Formula  Space group  Case  Method  Result
Na₂CoNiO₄  Pc  -  PBE+U  lattice parameter along the a axis 5.380 Å; lattice parameter b 5.846 Å; unit cell dimension c 8.871 Å; conventional-cell β 127.3 deg
W₂BSi  P-6m2  on the lattice of W2CSi  PET-MAD-S 1.6 (machine-learned potential)  polycrystalline shear modulus in the Voigt-Reuss-Hill approximation 150.7 GPa; VRH-averaged elastic modulus E 384.0 GPa; C11 430.2 GPa; C12 182.8 GPa; C13 222.7 GPa; C33 438.5 GPa